TlGeF2Br in P21/m, two-dimensional structure, 1 layer | HISS+SOC (remark: doubtful: the cell may not be fully relaxed) | calculated minimum direct band gap 4.044 eV
ZrRu35 in P-6m2 | DFT-HSE06 | density of states within about 0.4 eV of the Fermi energy 0.647 states/eV per atom
HgZn5S5Se in P3m1, P-on-S substitution (site 5 of 5), 1 in 20 | DFT-r2SCAN | substitution energy E_sub 2.48 eV
cobalt monotelluride in P4/nmm, two-dimensional structure, 3 layers | DFT (LDA) | E_vac − EF 4.33 eV
Pt5Zn4Ga in P4/mmm | HISS | density of states within about 0.2 eV of the Fermi energy 0.177 states/eV per atom
Hf2ZrCo3 in P4/mmm, (110) surface, 4.4 Å film | DFT-r2SCAN (remark: doubtful) | E_vac − EF 3.88 eV
SrMnSi in P4/nmm | DFT-r2SCAN | total magnetic moment per atom 0.77 μB/atom
neptunium monotelluride(110) in Fm-3m, 8.6 Å film | DFT-HSE06 | density of states within about 0.2 eV of the Fermi energy 0.451 states/eV per atom | spin polarization around the Fermi energy 33.99 % | highest spin magnetic moment among all atomic sites 3.983 μ_B
Ru4FeGa5 in P4/mmm | DFT-HSE06 (remark: doubtful: it includes the strain energy of another functional's geometry) | formation energy -0.35 eV/atom
Mg5AgIn4 in P4/mmm, neutral In vacancy defect (site 2 of 2), 40-atom cell | DFT-r2SCAN | average outward relaxation of the first-neighbor shell around the defect -0.101 angstrom | maximum host-atom displacement 0.236 angstrom
Y3Cu4Zn2(110) in C2/m, 11.6 Å film | r2SCAN+rVV10 | E_vac − EF 3.62 eV
SrCaAuZn in Amm2, (010) surface, 4.3 Å film | DFT-r2SCAN | surface energy γ 0.63 J/m2
Rh4CoAl5(101) in P4/mmm, 11.6 Å film | HISS (remark: doubtful: it includes the strain energy of another functional's geometry) | surface energy γ 2.92 J/m2
MgScPt in P31m, Ag substituting for Mg, 1 in 9 | SevenNet-l3i5 (machine-learned potential) (remark: doubtful: it relaxed to a cell whose proportions differ from the given one's by over 8%) | substitution energy E_sub 0.40 eV
Bi2Si3O9 in P63/m, Na substituting for Bi, 1 in 4 | DFT-HSE06 | calculated largest eigenvalue gap in the neighborhood of the Fermi level 2.645 eV | calculated gap between the highest occupied and lowest unoccupied levels 2.094 eV
LaCu4AsP2 in P4/nmm, neutral antisite Cu on the La sublattice, 32-atom cell | vdW-DF-C09 | density of states within about 0.4 eV of the Fermi energy 0.247 states/eV per atom
BaIrSbO6 in P312, neutral H interstitial, 27-atom cell | DFT-r2SCAN | maximum host-atom displacement 0.304 angstrom
Y3AlSe2, (001) film, about 13 Å thick (on the ordered crystal's own axes), with La for the outermost Y | DFT-PBEsol | nearest-neighbor distance averaged over all atoms 2.866 angstrom | thickness between the outermost atoms 10.73 angstrom | dNN between a substituted site and the rest of the film 2.894 angstrom
Ag2Cu in P3m1, Cd-on-Ag substitution (site 3 of 6), 1 in 24 | r2SCAN+SOC | substitution energy E_sub -0.19 eV
ZrGeSSe3 in Cmc21 | rVV10 | calculated E_gap 0.63 eV
Mg6S5Se in C2/m, P-on-S substitution (site 2 of 3), 1 in 20 | r2SCAN+D3(BJ)-ATM | calculated largest eigenvalue gap in the neighborhood of the Fermi level 2.129 eV | calculated gap between the highest occupied and lowest unoccupied levels 0.361 eV
In2Te in Cmcm | DFT-r2SCAN | density of states within about 0.2 eV of the Fermi energy 0.350 states/eV per atom
Hf5C4N in C2/m | DFT-PBEsol | density of states within about 0.2 eV of the Fermi energy 0.158 states/eV per atom
ordered Ga0.5Al0.5Bi(11-20) in R3m, 6.7 Å film | DFT-HSE06 (remark: doubtful) | calculated minimum direct band gap 0.639 eV
fcc cobalt metal, Zr on a lattice site, 1 in 27 | DFT-r2SCAN (remark: doubtful) | total spin moment ms of the cell 44.78 μ_B
PdRhAg in P2/m | r2SCAN+rVV10 | density of states within about 0.4 eV of the Fermi energy 1.213 states/eV per atom
IrPd3As8(0001) in R-3, 3.5 Å film | HISS (remark: doubtful: the cells may differ in a second way, such as a distortion that only some of them made, so their differences needn't come from the stated change) | E_vac − EF 5.12 eV
NaAg2InCl6 in R3, Sn-on-In substitution, 1 in 4 | DFT-r2SCAN | total spin moment ms of the cell 1 μ_B | highest spin magnetic moment among all atomic sites 0.287 μ_B
PtPd6Ag in P4/mmm, Cu substituting for Pt, 1 in 4 | SOGGA11 | density of states within about 0.4 eV of the Fermi energy 1.395 states/eV per atom
ordered PbSe0.5Te0.5(110) in P2/m, 3.8 Å film | DFT-PBEsol | surface energy γ 0.50 J/m2
Ra2TlTaO6(110) in Fm-3m, 9.0 Å film | HSE12s | calculated minimum direct band gap 1.931 eV
Pd7SnP2Te2 in I4/mmm | DFT-HSE06 | density of states within about 0.4 eV of the Fermi energy 0.315 states/eV per atom